When a Bi-for-Ir substitution (site 2 of 2) in orthorhombic TaIr intermetallic (Pmma) (1 in 12) is calculated with LDA (remark: doubtful: it includes the strain energy of another functional's geometry), the substitution energy is 3.4 eV.
We ran PET-MAD-S 1.6+D3(BJ) (machine-learned potential) on the Sb_S defect (site 1 of 3) in MgZn5S3Te3 (P3m1, no. 156) (1 of 9 replaced) and found that its substitution energy is 2.4 eV.
We ran MACE-MPA-0 (machine-learned potential) on Cu substituting for Co in CoPt3 (Pm-3m) (1 in 8) and found that its substitution energy is -0.4 eV.
When the Ga_Hg defect (site 1 of 2) in Hg2Zn4S5Se (P3m1, no. 156) (1 of 6 replaced) is calculated with rev-vdW-DF2 (remark: doubtful: it includes the strain energy of another functional's geometry), the substitution energy is -0.6 eV.